Computed values

With r²SCAN+rVV10, we obtain for the band of the bend of OH bonded to Si (mixed with the Si-O stretch of OH bonded to Si; one mode per cell) at the reacting site after the step H2O(g) → OH* + H* (at the two atoms of one dimer (bare Si and bare Ge)) on clean, 2×1-reconstructed (001) face of silicon (2.4 nm² cell) (remark: not checked against measurements; the product may have lower forms) a surface-normal component of the infrared intensity per cell of 83 km/mol.
With rev-vdW-DF2, we obtain for the band of the Si-O stretch of OH bonded to Si (one mode per cell) at the reacting site after the step O-H* + GaMe3 → O-GaMe2* + CH4 on α-cristobalite SiO2(101) surface with 4.9 single silanol groups per nm² (1.6 nm² cell) (remark: the product may have lower forms) a mean length of the bonds involved in the stretch of 1.642 angstrom.
Calculations on the V_{O}-V_{Hf} complex in m-HfO2 (on the O site with 3 Hf neighbours at a mean 2.08 Å, net spin 0 μB at charge 0 and 1 μB at charge -1, in a metastable form at charge 0) with HISS (remark: a lower electronic state was found; one charge is never the lowest (negative U); the carrier changes its orbital on the way; one vibration describes it poorly; from an extrapolated curve; such barriers missed their lab check, and real ones can be far lower) yield a classical electron capture barrier at charge 0 from the configuration coordinate diagram of 0.03 eV.
Calculations on Nb on Mo's site beside F on S's site in free-standing monolayer 2H-MoS2 with hybrid DFT (HSE06) (remark: such values missed their lab check) yield a donor level (1+/0) above E_v of -0.19 eV, a donor level (1+/0) below E_c of 2.42 eV, a (+1/0) charge transition level relative to the vacuum level of -6.57 eV, an acceptor level (0/1-) above E_v of 2.03 eV, an acceptor level (0/1-) below E_c of 0.19 eV and a (0/-1) charge transition level relative to the vacuum level of -4.35 eV.
With r²SCAN on r²SCAN+rVV10 geometries, we obtain for a polar o-phase (Pca21) HfO2 (111) film with 6 layers of metal ions and vacuum on both sides (polar axis c, 1×2 cell, with 2 × (OH⁻ added on the positive face and H⁺ added on the negative face), doped with 1 Si for Hf per 90 Å² cell, dopants in the outermost cation layer at the polarization's positive face) (remark: not checked against measurements; sensitive to the arrangement of H) a vacuum-level step change ΔΔE_vac (doped minus undoped, positive minus negative side of the polarisation) of 0.21 eV.
With hybrid DFT (HSE06), we obtain for a Si dangling bond backed by two Si and one Ge near the SiO2/Si0.5Ge0.5(001) interface, with the Si0.5Ge0.5 strained to Si (0.8 Å into the Si0.5Ge0.5 from interface 2, total charge 0, reaction: Si• + HCl → Si-Cl + H) (remark: one path at one site in one model; the released atom ends up bonded, not free; not checked against measurements) a ΔE = E_final − E_initial of -0.94 eV.
Calculations on the gas-phase reaction Hf(OMe)4 → Hf(OMe)3 + OMe with PBE0-D3(BJ) (remark: not checked against measurements) yield an entropy of reaction, ΔS_rxn (T = 298 K, P = 1 bar) of 186 J/(mol K).
Calculations on amorphous BN (sp²-bonded) containing one interstitial Y atom (charge +1, mean over cells) with DFT (r2SCAN) (remark: the glass is a bond-switching model) yield a Bader atomic charge of Y at the TS of the hop of 2.11 e, a total magnetization at the diffusion saddle point of 0.0 μ_B, a shortest interatomic distance to Y at the migration transition state of 2.19 angstrom and an E_strain of the glass (transition state of migration) of 4.05 eV.
Calculations on the elementary step Rh(CO)2* → Rh(CO)* + CO* over the Al/Rh termination of RhAl(110) after deposition of 11.9 Al atoms per nm² (1.01 nm² cell) with harmonic transition-state theory on RPBE//rev-vdW-DF2 (remark: the barrier may be too high, as the path starts above the reactants' lowest state) yield a 200 °C forward rate constant, log10(k/s⁻¹) of 2.1, a 300 °C forward rate constant, log10(k/s⁻¹) of 3.9 and a 400 °C forward rate constant, log10(k/s⁻¹) of 5.1.
Calculations on the reaction Nb-O + CH3OH → Nb-OCH3 + H-O of one molecule with one Nb-O bond in Nb2O5 with an amorphous structure (at one 2.05 Å bond picked as typical, with the attacked Nb bonded to 7 O, and the leaving O to 2 Nb at an angle of 110° to the bond, with the molecule beside it, before it reacts) with r²SCAN+rVV10 (remark: a learned potential made the glass; other bonds change too) yield an atoms-in-molecules (AIM) charge on the Nb undergoing attack of 2.84 e, a partial charge (Bader) on the leaving O of -1.05 e, a q_Bader(O of the molecule) of -1.18 e and a net Bader charge on the transferring H of 0.65 e.
Calculations on the reaction N(surface) + 3 HF(g) → 3 F(surface) + NH3(g) on rearranged form of amorphous Si3N4 with F and NH, after replacing 2.6 N per nm² by 3 F each (1.16 nm² cell) with r²SCAN+rVV10 (remark: not checked against measurements; a rebuilt layer, which a real surface needn't reach; its edge-sharing tetrahedra may be unusually reactive; one patch of a glass that a learned potential made) yield a ΔE_r averaged over the coverage interval starting at 1.7 nm⁻² and ending at this coverage of -3.15 eV.
With r²SCAN+rVV10, we obtain for an Si2=N• dangling bond near the Si3N4/Si(001) interface (3.0 Å into the amorphous Si3N4 from interface 1, total charge 0, reaction: N-H + H′2 → N-H′ + HH′) (remark: one path at one site in one model; not checked against measurements) an E_a,fwd of 2.00 eV.
With DFT (r2SCAN), we obtain for dissolved Sb in hexagonal Pd2Si (space group P-62m) (rich limits set by the pure elements or spontaneous vacancies, ignoring other compounds) (remark: this method missed its lab check; this route is in doubt) an equilibrium E_a for Pd-vacancy-assisted diffusion from the ground-state site, Pd-rich of 5.72 eV and an activation energy for Pd-vacancy-mediated diffusion at equilibrium under Si-rich conditions, referenced to the most stable site of 1.56 eV.
Calculations on the gas-phase dissociative ionization e⁻ + CoCp(CO)(OH2) → CoCp(CO)⁺ + H2O + 2 e⁻ with B2GP-PLYP-D3(BJ)//ωB97X-D3(BJ) (remark: not checked against measurements; a ground state's spin is unsure; spin-contaminated) yield a 0 K thermochemical threshold energy of 7.43 eV.
With rev-vdW-DF2 on r²SCAN+rVV10 geometries, we obtain for one N atom on free-standing monolayer h-BN, 21.8° tilt grain boundary (pentagons and heptagons, B–B bonds) (the relaxed defect's two sides differ, and one is called the upper, at the transition state for passing through) (remark: bonds of the sheet break open; changing places with one of the sheet's atoms may be far easier) a M_tot (spin) of 1 μ_B.
Calculations on the gas-phase ligand exchange Mo((CH3)3CN)2(N(CH3)2)2 + SiH(CH3)3 → MoH((CH3)3CN)2(N(CH3)2) + Si(CH3)3(N(CH3)2) with transition-state theory with Eckart tunneling on PW6B95-D3(BJ)//ωB97X-D3(BJ) (remark: not checked against measurements) yield a log10 k_HPL at 100 °C (k in cm³/molecule/s) of -26.0, a log10 k_HPL at 200 °C (k in cm³/molecule/s) of -24.2, a log10 k_HPL at 300 °C (k in cm³/molecule/s) of -23.0 and a log10 k_HPL at 400 °C (k in cm³/molecule/s) of -22.1.
With r²SCAN+rVV10, we obtain for the band of the C-H stretch of CH bonded to two C and Ru (5 modes per cell) at the reacting site after the step RuCp2 → Ru(C5H5)* + C5H5* on bare Mo(110) surface (1.1 nm² cell) (remark: such values missed their lab check in r2SCAN+rVV10; the product may have lower forms) a harmonic wavenumber of the lowest mode in the band of 3208 cm-1 and an upper end of the band's harmonic frequency range of 3238 cm-1.
With optB88-vdW//rev-vdW-DF2, we obtain for the reaction ZrBr4* + H* → ZrBr3* + HBr* on Si-terminated ZrSi2(021) (axes c < a < b) (remark: this method puts whole depositions too far uphill) a reaction energy with each species adsorbed separately of 1.23 eV.
With DFT (r2SCAN), we obtain for a Zn atom (bonded to 3 O; to 4 O without the defect; 2.95 Å from the defect) at interstitial H (charge -1; as a hydroxyl; nearest metals Zn at 2.5 Å, Zn at 2.6 Å, In at 2.7 Å, In at 2.8 Å and In at 2.9 Å) in In-Zn-O in the amorphous phase (In:Zn at. ratio 2:1) (remark: such values missed their lab check; a learned potential made the glass; metals trap two of the electrons, and in HSE06 such forms are almost never as stable as charge +1; includes a lasting rearrangement of the glass) a ⁶⁷Zn quadrupolar coupling constant C_Q of 48.3 MHz and an EFG tensor asymmetry of 0.48.
With DFT (r2SCAN), we obtain for Be on Al's site at the Al core of the perfect 60° dislocation in AlAs (space group F-43m) (Burgers vector 1/2⟨110⟩, line along ⟨110⟩, glide plane (111), core structure: glide set, with a 5/7 ring and a single period, one defect per 16.1 Å of line) (remark: this method missed its lab check in Si; includes the potential of a charged line, which depends on the cell) a segregation energy to the dislocation with E_F at VBM + 0.4 eV, sign chosen so that positive means attraction of 0.93 eV and a segregation energy to the dislocation with E_F at VBM + 1.21 eV, sign chosen so that positive means attraction of 0.51 eV.
With r²SCAN+rVV10, we obtain for InMe3 adsorbed on fluorinated bixbyite Y2O3(111), with 9.3 F per nm² (coverage 0.52 per nm², intact) (remark: one of several forms of this termination) a shortest C_ads–Y_surf bond distance of 2.98 angstrom, a shortest In_ads–O_surf bond distance of 2.22 angstrom and a largest change in d(In–C) from the free to the adsorbed molecule of 0.061 angstrom.
Calculations on the point defect Pt_{Al} in tetragonal ordered In0.5Al0.5P (space group P-4m2) with DD-RSH-CAM yield a highest thermodynamically stable charge state of 1 e and a lowest charge state that is stable of -2 e.
Calculations on Zn2 cluster on Co(0001) (unreacted with the surface) with RPBE (remark: the same calculation in r2SCAN+rVV10 missed its lab check) yield a heaped or upright form energy, taken relative to the flat-lying form of 0.64 eV.
Calculations on an O atom (bonded to 4 Al at 1.79 to 2.08 Å; 2.5 Å from the defect's centre; 2.9 Å into the amorphous Al2O3 from the interface) at an O vacancy (charge +2; 3.5 Å into the amorphous Al2O3 from the interface) in a stack of Al2O3-on-germanium system with (001) substrate orientation with hybrid DFT (HSE06) (remark: one small model of the interface; includes a wider rearrangement of the stack) yield a q_O (IAO, ground state) of -0.90 e.